Task: estimate the DFT-PBE result for the (0001) face of hexagonal In2 Pt3 [P6$_{3}$/mmc] (6.9 Å thin film) (remark: doubtful).
Answer: density of electronic states g(E) within roughly 0.2 eV on either side of the Fermi level 0.417 states/eV per atom

Task: estimate the vdW-DF result for the (010) surface of HfZr4N5 [Immm] (9.1 Å film) (remark: doubtful).
Answer: density of electronic states g(E) within roughly 0.2 eV on either side of the Fermi level 0.460 states/eV per atom

Q: What does DFT-PBE give for the (111) face of Mo (9.9 Å thin film)?
A: The density of electronic states g(E) within roughly 0.2 eV on either side of the Fermi level is 0.744 states/eV per atom.

Task: estimate the DFT-PBE result for the (110) face of tetragonal Co1 Fe1 Mn1 Ni1 [P4mm] (6.1 Å thin film).
Answer: density of electronic states g(E) within roughly 0.2 eV on either side of the Fermi level 0.753 states/eV per atom, degree of spin polarisation around E$_{F}$ -37.77 % and max. atomic spin moment m$_{s}$ 3.569 Bohr magnetons

Task: estimate the DFT-PBE result for rock-salt ZrC [Fm-3m].
Answer: density of electronic states g(E) within roughly 0.2 eV on either side of the Fermi level 0.151 states/eV per atom and average v$_{F}$ 5.638 10⁵ m/s

Task: estimate the DFT-PBEsol result for the (010) surface of TiTaAl6 [C2/m] (9.5 Å film).
Answer: density of electronic states g(E) within roughly 0.2 eV on either side of the Fermi level 0.586 states/eV per atom

Q: What does PBE+D3(BJ) give for the (100) face of ε-Ag$_{3}$Sn [Pmmn] (9.8 Å thin film)?
A: The density of electronic states g(E) within roughly 0.2 eV on either side of the Fermi level is 0.274 states/eV per atom.

Q: What does DFT-PBEsol give for orthorhombic As1 In3 N2 [Imm2]?
A: The density of electronic states g(E) within roughly 0.2 eV on either side of the Fermi level is 0.097 states/eV per atom.